{"formula": "magnesium manganese selenide (Mg₂MnSe₃)", "sg": "Imm2, No. 44", "case": "(100)-oriented surface, 8.4 Å thick film", "xc": "r2SCAN", "remark": "not the ground state", "γ_surf [J/m²]": 0.5}